Computed values

We ran AMSET without the carriers' screening of phonons (r2SCAN's bands fitted to HSE06's, with spin-orbit coupling) on ilmenite-type NaBiO₃ and found that its share of polar phonons in the pure crystal's scattering of holes at 600 K is 86 %, its ratio of the best axis's peak power factor with holes at 600 K by AMSET to the worst axis's at that doping is 3.4, its peak power factor with holes at 600 K by AMSET along the best axis is 1.8 μW/(cm K²), its conductivity with 10¹⁹ holes per cm³ at 600 K by AMSET is 0.00 S/cm and its mobility with 10¹⁹ holes per cm³ at 600 K by AMSET is 0.0 cm²/(V s). We ran r²SCAN on the lithium silver oxide LiAgO in No. 139 and found that its mean linear thermal expansion at 300 K in the full quasi-harmonic approximation by r2SCAN is 14.4 10⁻⁶/K and its share of the positive part of the expansion at 300 K that modes with a negative Grüneisen parameter cancel, by r2SCAN is 5 %. We ran r²SCAN on V2GaN in P63/mmc and found that its largest atomic moment is 0.81 μB, its magnetisation is 0.00 T, its size of the spin polarisation at Fermi level is 0.00 % and its lead of parallel spins over the best other order is -10 meV per magnetic atom. We ran r²SCAN on the palladium thallium phosphide Pd₅TlP in No. 123 and found that its plasma energy in r2SCAN is 3.28 eV, its resistivity at 300 K of a square wire 8 nm wide in r2SCAN is 34.3 μΩ cm, its phonon-limited resistivity at 77 K by Ziman's formula in r2SCAN is 2.50 μΩ cm, its Drude lifetime of the electrons at 300 K in r2SCAN is 32.8 fs, its rise of the phonon-limited resistivity with temperature at 300 K in r2SCAN is 0.358 % per K and its ratio of the highest to the lowest resistivity by direction is 1.65. We ran r²SCAN on the (210) surface plane of Pd₂Zn intermetallic in No. 62 and found that its surface energy is 1.44 J/m². When the scandium indium sulfide Sc₈InS₄ in No. 87 is calculated with isotropic Eliashberg theory in r2SCAN, the superconducting temperature by isotropic Eliashberg theory is 0.0 K. We ran r²SCAN on the zirconium iron germanide ZrFe₆Ge₆ in No. 191 and found that its bulk modulus is 144 GPa. When the niobium oxide Nb₂O₃ in No. 15 is calculated with HSE, the calculated band gap is 0.00 eV. We ran r2SCAN+U on the calcium holmium vanadium oxide CaHoV₂O₆ in No. 4 and found that its lowest optical vibration is 97 cm⁻¹. When the (211̄) surface plane of scandium zirconium oxide Sc₄ZrO in No. 15 is calculated with r²SCAN, the surface energy is 1.45 J/m². We ran r2SCAN+rVV10 on the magnesium scandium telluride MgSc₂Te₄ in No. 12 and found that its volume is 28.7 Å³ per atom. We ran strained cells' levels (r2SCAN, without spin-orbit coupling) on the magnesium indium selenide Mg₃In₂Se₆ in No. 166 (temperature: 600, bands: hse06, carriers: electrons, doping: 19) and found that its electrons' deformation potential is 3.2 eV. When the silver hafnium telluride Ag₂HfTe₃ in No. 12 is calculated with r²SCAN, the electronic permittivity by r2SCAN is 11.18. We ran r²SCAN on the (111̄) surface plane of vanadium carbide V₅C₂ in No. 12 and found that its surface energy is 3.03 J/m². When scheelite SrWO4 in I41/a is calculated with Boltzmann equation in r2SCAN, the share of the lattice thermal conductivity that is tunnelling between modes at 300 K by the Boltzmann equation in r2SCAN is 8.04 %, the ratio of the best direction's lattice thermal conductivity to the worst's at 300 K by the Boltzmann equation in r2SCAN is 1.05, the lattice thermal conductivity in its worst direction at 300 K by the Boltzmann equation in r2SCAN is 3.02 W/(m K), the mean width of the phonons, as a share of their frequency, at 300 K by the Boltzmann equation in r2SCAN is 2.24 %, the mean lattice thermal conductivity at 300 K by the Boltzmann equation in r2SCAN is 3.12 W/(m K) and the mean lattice thermal conductivity in r2SCAN at 300 K in grains of 20 nm is 1.69 W/(m K). Experimentally, SrWO4 (I41/a) has a thermal conductivity of 3 W/(m K) (single crystal, 298 K). When ordered Cd₀.₅Zn₀.₅Te in No. 122 is calculated with HSEsol, the calculated least direct gap is 1.81 eV, the calculated band gap with spin-orbit coupling is 1.51 eV, the density is 5.84 g/cm³ and the energy above competing phases is 3 meV/atom.